Simulation summary

ordered Sn0.6Ge0.3Si0.1 [R3m] (+1.6% equibiaxial strain in (0001)) was studied in GFN1-xTB (tight binding), where its volume equals 30.0 Å³ per atom.
SrCoSiO4 [Pnma] was studied in PBE+U, where its volume equals 13.7 Å³ per atom.